With DD-PBE0 on HSE06 geometries, we obtain for O on N's site next to O on N's site in wurtzite AlN (P63mc) (charge -1, spin 1/2, about C1 symmetry, nucleus: N with 4 Al at 1.87 to 1.93 Å, 1.93 Å from the atom with the most spin) (remark: this charge is never the stable one) an isotropic part of the nitrogen-14 hyperfine tensor of 27.2 MHz, a ¹⁴N dipolar HFCC A_dip (A∥ = A_iso + 2A_dip) of 1.85 MHz, a quadrupolar coupling constant CQ for nitrogen-14 of 0.20 MHz and a Voronoi atomic spin population ρ of 0.049 electrons. Calculations on a single Pt adatom on 1.5% biaxially tensile-strained Ir(111) with r2SCAN+rVV10 (remark: this method missed its lab check on metal adatoms; the program warned about an electronic state) yield an adatom adsorption energy E_ads (gas-phase atom as zero, negative if bound) of -5.205 eV. Calculations on gaseous SiH(OMe)2 (name: hydridodimethoxosilicon) with G0W0@ωB97X-D3(BJ)//ωB97X-D3(BJ) (remark: not checked against measurements) yield an ionisation energy of occupied level 1, counted from the highest, degenerate levels grouped of 8.0 eV, an ionisation energy of occupied level 2, counted from the highest, degenerate levels grouped of 11.0 eV, an ionisation energy of occupied level 3, counted from the highest, degenerate levels grouped of 11.3 eV, an ionisation energy of occupied level 4, counted from the highest, degenerate levels grouped of 11.7 eV, an ionisation energy of occupied level 5, counted from the highest, degenerate levels grouped of 12.0 eV and an ionisation energy of occupied level 6, counted from the highest, degenerate levels grouped of 12.1 eV. Calculations on hydrogen interstitial near the heterointerface of an amorphous La2O3 film on amorphous HfO2 (3.8 Å into the amorphous HfO2 from interface 1, bonded to 1 O at charge +1, bonded to 2 Hf + 2 La at charge -1) with TASK (remark: one site in one model; its depth differs with its charge; the same calculation in HSE06 missed its lab check) yield a Hubbard U of the defect level, U_eff, with q = 0 as the middle charge state of -4.28 eV. With LAK ΔSCF on r2SCAN geometries, we obtain for an O atom (bonded to 1 Al at 2.06 Å and 3 Hf at 2.08 to 2.23 Å; bonded to the added Al; 4.4 Å into the monoclinic HfO2(010) from the electrode's outer plane) at Al on Hf's site (3.3 Å into the monoclinic HfO2(010) from the electrode's outer plane) in a stack of Mo(110)/monoclinic HfO2(010)/Mo(110) with an excess of 5.6 O atoms nm⁻² (remark: atoms' shifts narrowly missed their lab check; one small model of the interface; atoms move off their sites) a ΔEB(O 1s) relative to the same atom in the defect-free system of -0.19 eV. Calculations on a complex of an O self-interstitial and an O self-interstitial in ZrHfO4 (Pc, No. 7) (polar orthorhombic phase, Hf and Zr in alternate (001) planes, charge +2, at a 3-fold site of O, C1 symmetry, local vibrational mode: the 2nd highest of 3, mainly a stretch of O-O) with r²SCAN (remark: the structure may be metastable in r2SCAN) yield a share of the mode's kinetic energy (on the O with the 2nd shortest nearest-neighbour distance of the defect's 3) of 0.50 and a mode kinetic energy fraction on O at 1.46 Å from the defect's O of 0.48. With harmonic transition-state theory on RPBE//rev-vdW-DF2, we obtain for the reaction CH2C(C)CH* → CH2CC* + CH* on Al-terminated RuAl(100) precovered with 1.9 tmm per nm² (1.07 nm² cell, tmm: trimethylenemethane) (remark: the barrier may be far too high, as the path may not begin at the reactant's lowest pose) a log₁₀ of the forward rate constant kf (s⁻¹) at 200 °C of -3.3, a log₁₀ of the forward rate constant kf (s⁻¹) at 300 °C of -0.4, a log₁₀ of the forward rate constant kf (s⁻¹) at 400 °C of 1.7 and a log₁₀(k_−1/s⁻¹), reverse step, per site with θ = 1 for each reacting adsorbate, T = 300 °C of 0.2. With PBE0-D3(BJ)//ωB97X-D3(BJ), we obtain for the reactant complex of the gas-phase protolysis Si(CH3)3(N(CH3)2) + CH3CH2OH → Si(CH3)2(N(CH3)2)(OCH2CH3) + CH4 (singlet) (remark: not checked against measurements) a H(298 K) − ΣH(free reactants, 298 K) of -30.7 kJ mol⁻¹. With rev-vdW-DF2, we obtain for Al(EtCp)(CH3) adsorbed on Al-terminated NiAl(100) (remark: an adsorbate's ring lies on the surface, and has nearly left its metal; some starts fell apart, so it may be short-lived) a shortest adsorbate-surface Al-Al bond length of 2.77 angstrom, a d_min(C–Al), adsorbate C to surface Al of 2.02 angstrom, a longest Al–C bond in the adsorbed species of 2.02 angstrom and a length of the longest C-C bond within the adsorbed species of 1.57 angstrom. Calculations on a recoiling Te atom in Sb2Te3 (tetradymite structure, bonded to 6 Sb, 140-atom cell at 0 K, at r2SCAN+rVV10's lattice, kicked along [0.61 -1 0.39 -0.08], 37° from pointing at a bonded neighbour, on a line that passes 1.6 Å from the Te atom 4.0 Å ahead) with r2SCAN molecular dynamics (remark: not checked against measurements) yield an excess energy of the relaxed damaged cell over the undamaged cell following a recoil of 20.6 eV of 1.87 eV. Calculations on a W substitutional on Ga in GaAs (neutral, 1 unpaired electron) with r²SCAN (remark: rough, as the forces aren't linear in the displacement; the force constants are rough; sensitive to a small gap between the defect's levels) yield a W self-force constant along the softest principal axis of 18.4 eV/Å², an on-site force constant of W along the intermediate principal axis of 18.5 eV/Å² and an on-site IFC of W (stiffest axis) of 18.5 eV/Å². With TASK, we obtain for near-interface H interstitial in the o-Hf0.5Zr0.5O2(100)/a-Al2O3 stack (2.1 Å into the amorphous Al2O3 from interface 2, bonded to 1 O at charge +1, bonded to 1 Al at charge -1) (remark: one site in one model; one charge is only metastable; the same calculation in HSE06 missed its lab check) a (+1/0) charge transition level above the VBM of orthorhombic Hf0.5Zr0.5O2 of 5.42 eV. Calculations on the activated complex for boron diffusion into the aluminum-terminated (110) face of Al3Ti (1.4 B atoms/nm², between its most stable site on the surface and that up to 2.15 Å deep) with rev-vdW-DF2 (remark: the highest saddle may be that of a move along the surface) yield a smaller of the two boron normal-mode frequencies transverse to the reaction path with the host immobilized of 358 cm⁻¹ and an upper transverse-mode frequency of boron in the rigid-lattice approximation of 569 cm⁻¹. Calculations on the recoil ejection of SiH from the surface of 4H-SiC(0001) with each top-layer Si atom saturated by one H (kick 25° from the outward normal at a random open azimuth to the group SiH as a whole, which has 3 Si-C bonds to the surface and whose Si lies 1.49 Å below the highest atom, 0.98 nm² cell at 0 K, one trajectory after a recoil of 14.91 eV) with r2SCAN molecular dynamics yield a force on the SiH group directed back towards the surface at 6.51 fs of 6.40 eV/Å, a force on the SiH group directed back towards the surface at 12.6 fs of 7.37 eV/Å, a force on the SiH group directed back towards the surface at 21.88 fs of 4.38 eV/Å, a force on the SiH group directed back towards the surface at 32.69 fs of 1.81 eV/Å, a force on the SiH group directed back towards the surface at 47.35 fs of 1.33 eV/Å and a force on the SiH group directed back towards the surface at 64.85 fs of 0.28 eV/Å. Calculations on a free-standing (100) slab of polar orthorhombic (Pca21) Hf0.5Zr0.5O2 with 6 cation layers (polar axis c, Hf and Zr in alternate planes, 1×2 cell, bare, doped with 2 Lu for Hf and 1 O vacancy per 51 Å² cell, dopants in the second cation layer at the face with the lower vacuum level before doping) with r2SCAN+rVV10 (remark: this method missed its lab check; the doped film is only metastable; includes a rearrangement of a face with the dopants in the middle) yield an E_seg of Lu from mid-film, negative = favorable of -0.063 eV per Lu. Calculations on a Cr substitutional on Ti in anatase TiO2 (net spin 1 μB at charge +1 and 2 μB at charge 0) with DD-r2SCAN yield a configuration-coordinate difference ΔQ between the q = +1 and q = 0 equilibrium geometries of 2.57 amu^½ Å and a maximum atomic displacement between charge states +1 and 0 of 0.23 angstrom.